First-principles data

Compound  System  Functional  Remark  Stable charge state (EF at VBM of monoclinic HfO2) [e]  Most stable charge state with the Fermi level at the conduction-band minimum of monoclinic HfO2 [e]
V_O + 2 H near the m-HfO2(001)/a-SiO2 interface  0.7 Å into the monoclinic HfO2 from interface 1  TASK  one site in one model; shallow levels aren't counted; the passivant doesn't stay bonded at the defect; a nearby site is lower; a lower state of another sort isn't counted; its depth differs with its charge  4  -2